Q: What does ωB97M-V//r2SCAN+rVV10 give for the etch step (*Si)SiCl3 + HF(g) + H2O(g) → *SiH + H2O(g) + SiCl3F(g) (HF breaking the last Si-Si back bond, with H2O as the proton's relay) on Si(111) with one H on each top Si atom (1.15 nm² cell) (remark: r2SCAN+rVV10 missed its lab check on barriers; a higher saddle may lie on the way; the saddle covers only a later part of the step; the saddle covers only part of the step)?
A: The reverse barrier (from the adsorbed products) is 2.84 eV.

Q: What does r2SCAN+rVV10 give for butyl(dimethylamino)dimethylsilane adsorbed on amorphous SiO<sub>2</sub> with a methylated surface, used as a model of SiOCH, having 2.8 Si-CH<sub>3</sub> and 1.4 OH per square nanometer (1.45 nm² cell) (remark: not checked against measurements; one patch of a glass that a learned potential made; the slab may have a lower form)?
A: The molecular adsorption energy (negative if bound) is -1.05 eV.

Task: estimate the PBE0-D3(BJ) result for the gas-phase reaction Rh(hfac)(cod) → Rh(hfac) + cod (cod: 1,5-cyclooctadiene, hfac: hexafluoroacetylacetonato).
Answer: shortest Rh-C distance to the leaving ligand in the reactant 2.093 Å, longest Rh-C distance to the leaving ligand in the reactant 2.107 Å, total Wiberg-Mayer bond order to the leaving ligand 2.05, Bader charge on the leaving ligand in the reactant 0.04 e and electronic dissociation energy to unrelaxed fragments 473 kJ/mol

Q: What does HSE06 ΔSCF on r2SCAN geometries give for an O atom (of a hydroxyl; neighbours In at 2.24 Å (which has 6 O), In at 2.25 Å (6 O), In at 2.46 Å (5 O); H at 0.972 Å; 0.97 Å from the defect) at an O vacancy holding two H (charge +2; as one H on metal and a hydroxyl; the missing O was bonded to 4 In; nearest metals In at 2.1 Å, In at 2.2 Å, In at 2.3 Å, In at 2.7 Å and In at 3.6 Å) in a-In–Ga–Zn–O with cation ratio In:Ga:Zn = 4:1:1 (remark: a learned potential made the glass; includes a lasting rearrangement of the glass; without the cell's charged background, about 0.2 eV higher per unit of positive charge)?
A: The core-level O 1s binding-energy shift (relative to its element's mean in the defect-free film) is 1.80 eV.

Task: estimate the HSE06+rVV10 on r2SCAN+rVV10 geometries result for one Re atom on free-standing pristine monolayer 1T-PtS2 (where it lands, in a periodic sheet of 48 atoms).
Answer: highest filled level relative to the vacuum (on the atom's side) -5.96 eV and lowest empty level relative to the vacuum (on the atom's side) -4.93 eV

Task: estimate the ωB97M-V without VV10//ωB97X-D3(BJ) result for gaseous ZnHCl (name: chlorohydridozinc).
Answer: dipole moment 1.82 D

Q: What does LDA give for Lu-doped wurtzite GaN with Lu on 33.3% of cation sites ((0001) film at -3% biaxial strain, one quasi-random Ga32Lu16N48 cell) (remark: not checked against measurements)?
A: The static permittivity perpendicular to c (at fixed strain) is 10.40 and the static permittivity along c (at fixed strain) is 11.85.

Q: What does rev-vdW-DF2 give for the band of the O-H stretch of OH bonded to Hf (one mode per cell) at the reacting site after the step Mo(CO)6 → Mo(CO)5* + CO on (-111) facet of monoclinic HfO<sub>2</sub> hydroxylated to 2.3 terminal and 2.3 bridging OH sites per nm² (1.3 nm² cell) (remark: such values missed their lab check in r2SCAN+rVV10; the product may have lower forms)?
A: The harmonic wavenumber is 3676 cm-1.